Calculated properties

| Compound | Case | Theory | Remark | Dissociation energy at 0 K [eV] |
|---|---|---|---|---|
| the gas-phase dissociation WEtCl5⁺ (rearranged) → WCl5 + C2H5⁺ | - | ωB97M-V//ωB97X-D3(BJ) | not checked against measurements | 1.67 |
| gas-phase dissociation ScCl3(SMe2)⁺ → ScCl2(SMe2)⁺ + Cl | - | ωB97M-V//ωB97X-D3(BJ) | not checked against measurements | 1.80 |
| the gas-phase dissociation InH(NEtMe)⁺ → In(NEtMe) + H⁺ | - | ωB97M-V//ωB97X-D3(BJ) | not checked against measurements | 8.34 |
| the gas-phase dissociation MeSO3H⁺ → CH3SO2⁺ + OH | parent molecule: methanesulfonic acid | ωB97M-V//ωB97X-D3(BJ) | not checked against measurements | 1.65 |
| unimolecular decomposition RhOI⁻ → O⁻ + RhI in vacuum | - | ωB97M-V//ωB97X-D3(BJ) | not checked against measurements; unsure, as CCSD(T) disagrees | 5.03 |
| the gas-phase dissociation SbO⁺ → Sb⁺ + O | - | ωB97M-V//ωB97X-D3(BJ) | not checked against measurements; an atom's spin-orbit lowering may be too small | 4.55 |
| the gas-phase dissociation GeHMe2Cl⁺ → GeMe2Cl⁺ + H | - | ωB97M-V//ωB97X-D3(BJ) | not checked against measurements | 0.57 |
| the gas-phase dissociation AlCl2(OCH2CF3)⁺ → AlCl(OCH2CF3) + Cl⁺ | - | ωB97M-V//ωB97X-D3(BJ) | not checked against measurements | 7.67 |
| gas-phase dissociation Nb(vinyl)Cl4⁻ → NbCl4⁻ + C2H3 | - | ωB97M-V//ωB97X-D3(BJ) | not checked against measurements | 2.22 |
| reaction FeOF2⁺(g) → FeF2(g) + O⁺(g) | - | ωB97M-V//ωB97X-D3(BJ) | not checked against measurements; the double hybrid and the other functionals disagree; a ground state's spin is unsure; spin-contaminated | 3.92 |
| gas-phase dissociation VCl3(SMe)⁺ → VCl2(SMe)⁺ (rearranged) + Cl | - | ωB97M-V//ωB97X-D3(BJ) | not checked against measurements | 2.88 |
| gas-phase dissociation GaMe2(OEt)⁻ → GaMe2 + OEt⁻ | - | ωB97M-V//ωB97X-D3(BJ) | not checked against measurements; the ion is at best metastable | 2.45 |